crystal & case & functional & remark & Si 2p3/2 binding energy (referenced to the vacuum level of the adsorbate-free surface, calibrated to one measured line) [eV] & Si 2p3/2 binding energy shift relative to the substrate peak [eV] & initial-state term of ΔE_B(Si 2p3/2) relative to the substrate line [eV] & final-state contribution to the Si 2p3/2 core-level shift relative to the substrate peak [eV] \\
\hline
dried non-crystalline SiO2 with strained, surface-exposed Si and free OH at an areal density of 1.4 nm⁻² & surface Si atom (bonded to 3 O, and to O of the adsorbate; 1.2 Å below the adsorbate-free surface's top heavy atom) beside reacted iPrOH (split into C3H7O (on Si) and H (on O)), coverage 0.69 per nm² & r²SCAN ΔSCF on r²SCAN+rVV10 geometries & its lab check passed, but had no case like this; one small patch, and a learned potential made the glass; the surface is metastable, as it has a lower form; other products may be lower & 108.91 & 0.10 & 0.10 & 0.00 \\